Computed values

At the DFT (r2SCAN) level, RhGe/Ga2AsSb (110) shows an interface energy of 0.606 J/m².